First-principles data

Q: What does PBEsol ΔSCF on r2SCAN geometries give for a Ta atom (bonded to 5 C at 2.15 to 2.29 Å; 2.4 Å from the defect's centre; 4.4 Å into the electrode from the electrode's outer plane) at a C vacancy (4.4 Å into the electrode from the electrode's outer plane) in a stack of monoclinic HfO2(001) between TaC(001) electrodes (remark: atoms' shifts narrowly missed their lab check; one small model of the interface; the stack has a lower, rebuilt form)?
A: The difference of the Ta 4f binding energy from that of gaseous TaF5 (the solid's counted from the Fermi level, and the gas's from the vacuum level) is -11.84 eV, the core-level Ta 4f binding-energy shift (relative to the mean line inside the electrode without the defect) is -0.24 eV, the initial-state part of the Ta 4f shift (relative to the mean line inside the electrode without the defect) is -0.19 eV and the final-state (screening) part of the Ta 4f shift (relative to the mean line inside the electrode without the defect) is -0.05 eV.

Task: estimate the PBEsol ΔSCF on r2SCAN geometries result for a Ta atom (bonded to 4 N at 2.10 to 2.28 Å and 1 O at 2.16 Å; 2.3 Å from the defect's centre; in the electrode's outer plane) at an N vacancy (0.3 Å outside the electrode's outer plane) in a stack of a-HfO2 between two TaN(001) contacts (4.8 extra O/nm²) (remark: atoms' shifts narrowly missed their lab check; one small model of the interface; the stack has a lower, rebuilt form; includes a wider rearrangement of the stack; atoms move off their sites).
Answer: difference of the Ta 4f binding energy from that of gaseous TaF5 (the solid's counted from the Fermi level, and the gas's from the vacuum level) -11.66 eV, core-level Ta 4f binding-energy shift (relative to the mean line inside the electrode without the defect) -0.27 eV, initial-state part of the Ta 4f shift (relative to the mean line inside the electrode without the defect) -0.34 eV and final-state (screening) part of the Ta 4f shift (relative to the mean line inside the electrode without the defect) 0.07 eV